{"compound": "YIn3O6", "space_group": "#26", "method": "r²SCAN", "volume [Å³/atom]": 12.7}